Computed values

Within PBEsol, Si at the Σ3 (111)[1-10] symmetric tilt grain boundary (coherent twin) in fcc Rh (1.33 solute atoms per nm²) (remark: the same calculation in r2SCAN missed its lab check) is found to have a strongest-binding-site segregation energy, relative to the most stable site in bulk Rh (negative if bound) of -0.07 eV.